Within DFT (PBEsol), a film with its surfaces parallel to the (010) planes of In₅P₄Sb (t_film ≈ 11 Å, surface ∥ parent {110}_cubic, outermost P → N) is found to have a ⟨dNN⟩ of 2.351 Å, a thickness between the outermost atoms of 7.579 Å and a nearest-neighbour distance from a substitution site to the rest of the slab of 2.124 Å.